When Cu<sub>2</sub>ZrTe<sub>2</sub>S(4 0 -1) surface in C2/m, No. 12 (top layer Te, then half a layer of Cu and Te) is calculated with r2SCAN, the calculated band gap energy at the crystal face is 0.38 eV.
When the (210) surface of Ca3BN3 in P4/mmm (ending in half a plane of Ca2N over CaBN2) is calculated with r2SCAN, the unoccupied surface-state depth (E<sub>c</sub> − E<sub>ss</sub>) is 0.24 eV and the direction-averaged surface stress (tensile positive) is 0.6 N/m.